DFT results

Task: estimate the DFT (r2SCAN) result for a (001)-oriented surface of scandium carbide Sc3C2 in No. 70.
Answer: work function 2.6 eV

Task: estimate the DFT (r2SCAN) result for a (112)-oriented surface of scandium protactinium nitride ScPa3N4 in No. 129.
Answer: work function 2.5 eV

Q: What does r2SCAN+rVV10 give for the (100) surface of OsInGa2 in P-421m?
A: The work function is 4.7 eV.

Task: estimate the DFT (LDA) result for the (021) surface of ZrIrHg in Cmcm.
Answer: work function 4.5 eV

Q: What does r2SCAN+rVV10 give for a (010)-oriented surface of cesium titanium antimonide CsTi16Sb18 in No. 25?
A: The work function is 1.5 eV.

Task: estimate the DFT (r2SCAN) result for a (201)-oriented surface of niobium tungsten rhenium boride Nb4WReB4 in No. 83.
Answer: work function 4.5 eV

Q: What does DFT (PBEsol) give for a (310)-oriented surface of La5ON4 in No. 87?
A: The work function is 1.5 eV.

Q: What does DFT (r2SCAN) give for a (0001)-oriented surface of strontium hafnium titanium nitride SrHf2TiN4 in No. 166?
A: The work function is 3.2 eV.

Task: estimate the r2SCAN+D4 result for a (001)-oriented surface of yttrium carbide YC7 in No. 12.
Answer: work function 3.3 eV

Task: estimate the DFT (r2SCAN) result for the (0001) surface of YCo3GeB in P6/mmm.
Answer: work function 4.0 eV

Q: What does r2SCAN+rVV10 give for a (10-11)-oriented surface of zirconium sulfide Zr2S in No. 194?
A: The work function is 4.0 eV.

Task: estimate the DFT (r2SCAN) result for a (112)-oriented surface of thorium cobalt germanide Th2CoGe2 in No. 12.
Answer: work function 3.7 eV

Task: estimate the r2SCAN+D4 result for a (112)-oriented surface of scandium tantalum sulfide Sc2TaS6 in No. 162.
Answer: work function 6.1 eV

Q: What does DFT (r2SCAN) give for a (112)-oriented surface of magnesium gallium nitride Mg4Ga2N in No. 141?
A: The work function is 3.4 eV.

Task: estimate the DFT (r2SCAN) result for a (210)-oriented surface of intermetallic AgAl2 in No. 225.
Answer: work function 4.2 eV

Q: What does r2SCAN+rVV10 give for a (0001)-oriented surface of Cs2Sc3O2N2 in No. 164?
A: The work function is 2.1 eV.

Q: What does DFT (r2SCAN) give for a (11-21)-oriented surface of magnesium cobalt boride MgCo3B2 in No. 191 (without spin polarization)?
A: The work function is 4.4 eV.

Task: estimate the DFT (r2SCAN) result for a (013)-oriented surface of tantalum tungsten silicide Ta7WSi16 in No. 22.
Answer: work function 4.4 eV

Q: What does DFT (r2SCAN) give for the (100) surface of Ni3Ga2Si4 in Immm (no spin)?
A: The work function is 4.8 eV.

Task: estimate the DFT (r2SCAN) result for a (100)-oriented surface of intermetallic MnRh3IrGa3 in No. 227.
Answer: work function 4.2 eV

Q: What does DFT (r2SCAN) give for a (01-18)-oriented surface of intermetallic GdRh3 in No. 166?
A: The work function is 4.0 eV.

Q: What does r2SCAN+rVV10 give for a (130)-oriented surface of intermetallic HfBi2 in No. 58?
A: The work function is 4.4 eV.

Task: estimate the DFT (r2SCAN) result for a (100)-oriented surface of intermetallic IrBi2 in No. 14.
Answer: work function 4.4 eV

Task: estimate the DFT (r2SCAN) result for the (331) surface of AcAl2 in Fd-3m.
Answer: work function 2.9 eV